First-principles data

Within HSE06@PBE, Li2NbTaO6 (space group R3) (on the lattice of Li2NbBiO6) is found to have a computed band gap of 6.05 eV.
orthorhombic Hf2SrBaO6 (space group Pmm2, no. 25) was studied in PBEsol, where its computed band gap equals 3.48 eV.
trigonal Ti2ZrPb3O9 (space group P-3m1, no. 164) was studied in HSE06, where its computed band gap equals 3.35 eV.
SiWO5 (space group Pm) was studied in GLLB-SC, where its computed band gap equals 4.31 eV.
trigonal SnSi7C8 (space group P3m1, no. 156) ([0001], [1-100] shear strain component = +4.5%) was studied in HSE06@PBE, where its computed band gap equals 1.61 eV.
tetragonal HfTiO4 (hafnium titanate) (space group P-4m2, no. 115) (at 3 gigapascals) was studied in HSE06, where its computed band gap equals 3.90 eV. In the lab, HfTiO4 (orthorhombic, Pbcn) shows an optical gap of 3.42 eV (film, annealed, indirect allowed transition, XPS Hf:Ti 0.38:0.62, optical absorption).
Within LAK, V2Al5 (space group P4/mbm) (+1% biaxial strain in the (001) plane) is found to have a computed band gap of 0.00 eV.
gamma-lithium aluminum oxide (+1.6% biaxial strain parallel to (001), zero out-of-plane strain) was studied in PBE0@PBE, where its computed band gap equals 7.02 eV.
Within HSE06, cubic magnesium germanide is found to have a computed band gap of 0.53 eV. Measurements on it find a band gap of 0.54 eV (antifluorite, 298 K).
Within PW91, hexagonal ZnAu5Pt6 (space group P-6m2, no. 187) (+0.8% equibiaxial strain in (10-10)) is found to have a computed band gap of 0.00 eV.
A 2D slab of HfSSe (fixed PtSSe cell) was studied in LDA, where its computed band gap equals 0.43 eV.
rhombohedral NiRuGe4 (space group R-3m, no. 166) (+2% [11-20] uniaxial strain) was studied in r2SCAN, where its computed band gap equals 0.00 eV.
Within LAK, orthorhombic MoW2O9 (space group Cmmm, no. 65) is found to have a computed band gap of 0.70 eV.
Within LDA, WAsI (space group Pm) is found to have a computed band gap of 0.00 eV.
Within HSE06, trigonal Ga2Tl2SSe3 (space group P3m1, no. 156) (remark: doubtful: the step to a band edge, which was taken from another method's bands, may not hold here) is found to have a computed band gap of 0.43 eV.
Within PBE0@PBE, orthorhombic ZnSn2O3 (space group Cmm2, no. 35) (at 3 gigapascals) is found to have a computed band gap of 1.18 eV.